First-principles data

We ran HSE06 (partly with r2SCAN force constants) + T-matrix and Boltzmann transport on Zr on Si's site in 4H-SiC (space group P63mc) (4H polytype, quasi-cubic (k) Si site, neutral, 1e20 defects/cm³) (remark: the same calculation in r2SCAN missed its lab check; from a small supercell, whose images affect the defect strongly) and found that its κL (⊥ c, 300 K) is 182 W/m-K and its lattice thermal conductivity along the c axis at 300 K is 155 W/m-K.